First-principles data

HfO2:Zr in the polar orthorhombic phase at 50% cation substitution, the dopants filling adjacent (010) cation planes in turn (unstrained Hf16Zr16O64 supercell) was studied in r2SCAN+rVV10, where its mean Bader charge of Zr equals 2.69 e, its mean Bader charge of Hf equals 2.73 e and its mean Bader charge of O equals -1.36 e.
Within harmonic transition-state theory on optB88-vdW//rev-vdW-DF2, the reaction CH2OH* → CHOH* + H* on Si-terminated hexagonal MoSi2(10-11) (remark: the same calculation in rev-vdW-DF2 missed its lab check on barriers) is found to have a log10 of the backward rate constant in s⁻¹ (300 °C, per site at unit coverages) of 5.5.
Pca2₁ ZrO2 with 6.25% Er on cation sites, compensated by vacancies on 1.56% of O sites ((111) film, -2% biaxial strain, one Zr30Er2O63 SQS) was studied in DFT (r2SCAN) (remark: not checked against measurements), where its lattice constant a equals 5.244 Å, its lattice constant b equals 5.054 Å and its lattice constant c equals 5.104 Å.
Within PBEsol on r2SCAN geometries, amorphous Ni60Nb40 with one added Al atom (starting positions at the largest voids, after relaxation, mean over sites) (remark: not checked against measurements; a learned potential made the glass) is found to have a solution energy (against bulk Al) of -0.29 eV and a solution energy at the easiest hop's saddle (against bulk Al) of 1.31 eV.
An In atom (neighbours O at 2.09, 2.10, 2.13 and 2.22 Å; H at 2.23 Å; nearest metal Ga at 2.76 Å; 1.84 Å from the defect) at an O vacancy holding one H (charge 0; as H on metal; the missing O was bonded to 1 In, 2 Ga and 1 Zn; nearest metals Ga at 1.7 Å, In at 1.8 Å, Ga at 2.1 Å, Zn at 2.6 Å and Zn at 3.6 Å) in amorphous oxide with a metal composition of In:Ga:Zn = 1:2:1 was studied in LAK on r2SCAN geometries (remark: not checked against measurements; a learned potential made the glass; the isotropic part lacks core polarization; this form is never the stable one in HSE06), where its isotropic ¹¹⁵In hyperfine coupling equals 1305 MHz, its principal ¹¹⁵In hyperfine value (smallest in size) equals 1233 MHz, its principal ¹¹⁵In hyperfine value (middle in size) equals 1238 MHz and its principal ¹¹⁵In hyperfine value (largest in size) equals 1444 MHz.
Within DD-r2SCAN, interstitial Ni in wurtzite GaN [P63mc] (net spin moment: 2 μB for charge +2, 1 μB for charge +1) is found to have a mass-weighted displacement ΔQ between the charge states (+2/+1) of 5.64 amu^½ Å and a largest displacement of an atom between the charge states (+2/+1) of 0.60 Å.
the gas-phase dissociation GaMe2I → GaMeI + CH3 was studied in CCSD(T)//ωB97X-D3(BJ) (remark: not checked against measurements), where its bond dissociation energy at 0 K equals 3.16 eV.
The reaction Ir(hfac)* + Hhfac(g) → Ir(hfac)2* + 0.5 H2(g) at the added Ir atom (originally bonded to 3 Ir) on Ir(111) with an adatom (in-plane supercell area: 1.59 nm2) was studied in rev-vdW-DF2//r2SCAN+rVV10 (remark: not checked against measurements), where its reaction energy of the ligand's uptake equals -1.48 eV.